Formula & Space group & System & Functional & Remark & Result & experiment \\
\hline
RbICl2 & R-3m & - & DFT-PBEsol & - & second-order elastic constant C13 7.89 GPa; second-order elastic constant C33 15.39 GPa; second-order elastic constant C44 7.03 GPa; Poisson's ratio (Hill) 0.315; longitudinal wave speed cL in a polycrystal 2.245 km s⁻¹; isotropic aggregate VS 1.167 km s⁻¹ & - \\
rock-salt BaS & - & - & DFT (r2SCAN) & - & formation energy -2.4 eV/atom & formation enthalpy -440 kJ/mol (NaCl type (B1), 298 K) \\
RbTlO2 & R-3m, no. 166 & - & PET-OMAD-S (machine-learned potential) & - & B0 79 GPa & - \\
AlBP2 & P3m1, no. 156 & - & DFT-PBEsol & - & shear modulus (VRH average) 71.51 GPa; VRH-averaged elastic modulus E 175.8 GPa; second-order elastic constant C11 200.1 GPa; second-order elastic constant C12 48.88 GPa; second-order elastic constant C13 46.80 GPa & - \\
YMg & R-3m & - & DFT-PBEsol & - & DOS near EF (about ±0.4 eV) 1.054 states/eV per atom; shear modulus (VRH average) 21.49 GPa; VRH-averaged elastic modulus E 55.31 GPa; second-order elastic constant C11 87.21 GPa; second-order elastic constant C12 26.61 GPa; second-order elastic constant C13 16.21 GPa & YMg (Pm-3m): shear modulus 26.8 GPa (Voigt average from measured stiffnesses) \\
Ga3P2Sb & Imm2, no. 44 & - & DFT (LDA) & doubtful: it includes the strain energy of another functional's geometry & formation energy -0.3 eV/atom & - \\
AlB2-type ZrB2 & P6/mmm, no. 191 & - & DFT (r2SCAN) & - & DOS near EF (about ±0.2 eV) 0.100 states/eV per atom; orientationally averaged unscreened plasma frequency 4.557 eV; bare in-plane plasma frequency ωp,ab 4.618 eV; intraband plasma frequency ωp (E ∥ c) 4.431 eV; direction-averaged ρλ 22.73 10⁻¹⁶ Ω m²; resistivity–mean free path product in the basal plane 22.15 10⁻¹⁶ Ω m² & - \\
antifluorite Li2S & Fm-3m & at 6 GPa & GW (G0W0 from PBE) & - & computed Eg^dir 6.702 eV & - \\